Calculations on the lithium strontium plutonium oxide LiSrPuO$_5$ in No. 15 with DFT (r2SCAN) yield a ΔE$_f$ of -2.67 eV atom⁻¹.
With DFT (r2SCAN), we obtain for the sodium cerium sulfide Na$_5$Ce$_3$S$_8$ in No. 166 a ΔE$_f$ of -1.86 eV atom⁻¹.
With r2SCAN+rVV10, we obtain for C$_{18}$H$_{36}$F$_6$N$_4$NiO$_6$S$_4$ in No. 2 a ΔE$_f$ of -0.47 eV atom⁻¹.
With DFT (r2SCAN), we obtain for BaSrLaBiO6 in P222 a ΔE$_f$ of -2.57 eV atom⁻¹.
Calculations on the barium gold silicide BaAu$_2$Si$_2$ in No. 129 with DFT (r2SCAN) yield a ΔE$_f$ of -0.47 eV atom⁻¹.
Calculations on the platinum bismuth selenide PtBi$_2$Se in No. 166 with r2SCAN+rVV10 yield a ΔE$_f$ of -0.25 eV atom⁻¹.
With DFT (r2SCAN), we obtain for YPt3Al5 in Pnma a ΔE$_f$ of -1.10 eV atom⁻¹.
With DFT (r2SCAN), we obtain for K3Pr2PmO6 in C2/m a ΔE$_f$ of -2.81 eV atom⁻¹.
Calculations on the calcium platinum plutonium oxide Ca$_2$PtPuO$_6$ in No. 12 with DFT (r2SCAN) yield a ΔE$_f$ of -2.56 eV atom⁻¹.
Calculations on Ti$_5$Ir$_6$Ga intermetallic in No. 71 with DFT (r2SCAN) yield a ΔE$_f$ of -0.93 eV atom⁻¹.
With r2SCAN+rVV10, we obtain for Rh$_2$Se$_2$BrCl in No. 8 a ΔE$_f$ of -0.65 eV atom⁻¹.
With DFT (r2SCAN), we obtain for Ni$_3$Rh$_2$Pt$_6$ intermetallic in No. 2 a ΔE$_f$ of -0.05 eV atom⁻¹.
With r2SCAN+U, we obtain for the barium copper iron fluoride BaCuFeF$_7$ in No. 5 a ΔE$_f$ of -2.91 eV atom⁻¹.
With DFT (r2SCAN), we obtain for Ag$_2$Zn$_3$Al intermetallic in No. 12 a ΔE$_f$ of 0.04 eV atom⁻¹.
With r2SCAN+rVV10, we obtain for the rubidium gallium phosphide Rb$_3$GaP$_2$ in No. 72 a ΔE$_f$ of -0.51 eV atom⁻¹.
Calculations on C$_3$H$_{16}$N$_6$O$_2$S$_3$ in No. 15 with r2SCAN+rVV10 yield a ΔE$_f$ of -0.42 eV atom⁻¹.